- Zr$_{2}$PON [#186]: r²SCAN+rVV10 total magnetic moment per atom 0.00 μB per atom
- LiV(PO4)F [P-1]: r²SCAN+U (remark: the magnetic order is undecided) total magnetic moment per atom 0.25 μB per atom